{"compound": "(11-20)-oriented Ta₃TiC₂Sn₂ surface", "space_group": "P3m1, no. 156", "system": "6.4 Å thick film", "method": "GGA-PBEsol", "electronic DOS in a window of about ±0.2 eV centered on the Fermi energy [states/eV per atom]": 0.546}
{"compound": "Sr₃PdCu", "space_group": "P2₁/m, no. 11", "method": "r²SCAN", "electronic DOS in a window of about ±0.2 eV centered on the Fermi energy [states/eV per atom]": 0.533}
{"compound": "YPdNiIn", "space_group": "F-43m, no. 216", "method": "r²SCAN", "electronic DOS in a window of about ±0.2 eV centered on the Fermi energy [states/eV per atom]": 0.565, "average Fermi velocity [10⁵ m/s]": 5.809}
{"compound": "AuCu₂In₄", "system": "slab cut parallel to the (100) plane, ~11 Å thick, indexed on the ordered crystal's axes", "method": "vdW-DF2", "remark": "doubtful", "electronic DOS in a window of about ±0.2 eV centered on the Fermi energy [states/eV per atom]": 0.439}
{"compound": "(010)-oriented TaRhP surface", "space_group": "Pnma, no. 62", "system": "5.6 Å thick film", "method": "TASK", "electronic DOS in a window of about ±0.2 eV centered on the Fermi energy [states/eV per atom]": 0.556}
{"compound": "BaFeP", "space_group": "P4/nmm", "method": "HSE", "electronic DOS in a window of about ±0.2 eV centered on the Fermi energy [states/eV per atom]": 0.540}
{"compound": "(110)-oriented Sc₅RuAu₄ surface", "space_group": "P4/mmm, no. 123", "system": "9.3 Å thick film", "method": "r²SCAN", "electronic DOS in a window of about ±0.2 eV centered on the Fermi energy [states/eV per atom]": 0.716}
{"compound": "(100)-oriented YPd₂Au₈ surface", "space_group": "C2/m, no. 12", "system": "21.6 Å thick film", "method": "GGA-PBEsol", "electronic DOS in a window of about ±0.2 eV centered on the Fermi energy [states/eV per atom]": 0.392}
{"compound": "ErTiGe", "system": "slab cut parallel to the (001) plane, ~8 Å thick", "method": "LDA+U", "electronic DOS in a window of about ±0.2 eV centered on the Fermi energy [states/eV per atom]": 2.049, "spin polarization near EF [%]": -41.98, "largest single-site spin moment (m_max) [μB]": 2.280}
{"compound": "TiPdAu2", "space_group": "Pmmn", "method": "rev-vdW-DF2", "electronic DOS in a window of about ±0.2 eV centered on the Fermi energy [states/eV per atom]": 0.647}
{"compound": "(101)-oriented Ru₂IrSi₃ surface", "space_group": "P4/mmm, no. 123", "system": "11.2 Å thick film", "method": "HSE", "electronic DOS in a window of about ±0.2 eV centered on the Fermi energy [states/eV per atom]": 0.157}
{"compound": "Ag₃Cu₇", "space_group": "P4/mmm, no. 123", "method": "r²SCAN+rVV10", "electronic DOS in a window of about ±0.2 eV centered on the Fermi energy [states/eV per atom]": 0.305}
{"compound": "(010)-oriented Ca₃Pt₄Ga₂ surface", "space_group": "C2/m, no. 12", "system": "8.5 Å thick film", "method": "TM", "electronic DOS in a window of about ±0.2 eV centered on the Fermi energy [states/eV per atom]": 0.510}
{"compound": "(100)-oriented PdAg₂ surface", "space_group": "Pnma, no. 62", "system": "11.5 Å thick film", "method": "HSE", "electronic DOS in a window of about ±0.2 eV centered on the Fermi energy [states/eV per atom]": 0.214}
{"compound": "(100)-oriented Pd₄Au₃Sn surface", "space_group": "I4/mmm, no. 139", "system": "4.2 Å thick film", "method": "rev-vdW-DF2", "remark": "doubtful", "electronic DOS in a window of about ±0.2 eV centered on the Fermi energy [states/eV per atom]": 0.587}
{"compound": "orthorhombic gersdorffite (nickel sulfarsenide)", "system": "(010)-oriented surface, 16.8 Å thick film", "method": "r²SCAN+rVV10", "electronic DOS in a window of about ±0.2 eV centered on the Fermi energy [states/eV per atom]": 0.581}
{"compound": "LaZnAs₂", "system": "slab cut parallel to the (100) plane, film thickness ~8 Å, plane indexed on the ordered lattice, Ag replacing the outermost Zn atoms", "method": "vdW-DF-cx", "electronic DOS in a window of about ±0.2 eV centered on the Fermi energy [states/eV per atom]": 0.515}
{"compound": "W7Ag", "space_group": "Cmmm", "system": "(010) surface, 6.6 Å film", "method": "r²SCAN", "electronic DOS in a window of about ±0.2 eV centered on the Fermi energy [states/eV per atom]": 0.746}
{"compound": "Ba2Sr6Au", "space_group": "Fm-3m", "system": "(111) surface, 7.0 Å film", "method": "HSE", "remark": "doubtful", "electronic DOS in a window of about ±0.2 eV centered on the Fermi energy [states/eV per atom]": 0.908}
{"compound": "BaPdAg2Ga4", "space_group": "R-3m", "system": "(10-10) surface, 5.1 Å film", "method": "HSE", "remark": "doubtful", "electronic DOS in a window of about ±0.2 eV centered on the Fermi energy [states/eV per atom]": 0.390}
{"compound": "(10-11)-oriented PtAg₂ surface", "space_group": "P-3m1, no. 164", "system": "9.2 Å thick film", "method": "r²SCAN+SOC", "remark": "doubtful", "electronic DOS in a window of about ±0.2 eV centered on the Fermi energy [states/eV per atom]": 0.423}
{"compound": "(110)-oriented Ti₄TaRu₃Al₂ surface", "space_group": "P4mm, no. 99", "system": "4.3 Å thick film", "method": "HSE", "electronic DOS in a window of about ±0.2 eV centered on the Fermi energy [states/eV per atom]": 0.542}
{"compound": "Hf3Zn2In", "system": "(101) film, about 12 Å thick ({301} on the underlying tetragonal axes), with Cu for the outermost Zn", "method": "HSE", "electronic DOS in a window of about ±0.2 eV centered on the Fermi energy [states/eV per atom]": 0.737}
{"compound": "(001)-oriented HfNbSn surface", "space_group": "I4/mmm, no. 139", "system": "22.7 Å thick film", "method": "r²SCAN+rVV10", "electronic DOS in a window of about ±0.2 eV centered on the Fermi energy [states/eV per atom]": 0.432}